rutile cell of 8 TiO2 formula units in which 1 Al and 1 Ta occupy Ti sites, (110) layer lattice-matched by strain to SnO2, lowest in energy of the arrangements tried, space group P1, parent rutile cell axes with a ≤ b, single domain under constant strain at 0 K; GGA-PBEsol (remark: the same calculation in r2SCAN+rVV10 missed its lab check; functionals give different space groups; for one orientation of the dopants; the cell is polar, so this may be a frozen ferroelectric's response; undoped rutile TiO2 comes out much too soft); ΔD/(ε_0 ΔE) normal to the film between E = ±1 MV/cm: 67.8; change in out-of-plane polarization from 0 to 1 MV/cm, for the stiffer sign of the field: 5.47 μC/cm2; electrostatic energy density stored at 1 MV/cm in the dielectrically stiffer direction along the film normal: 2.62 J/cm³
Ruddlesden-Popper-type Ba3Zr2O7, (001) film at +2% biaxial strain, space group Cmcm, the ideal Ruddlesden-Popper cell's axes a ≤ b, single domain at 0 K and fixed strain; GGA-PBEsol (remark: not checked against measurements); ΔD/(ε_0 ΔE) normal to the film between E = ±1 MV/cm: 22.8; P(1 MV/cm) − P(0) along the film normal: 1.93 μC/cm2; stored energy density U (E = 1 MV/cm, out of plane): 0.96 J/cm³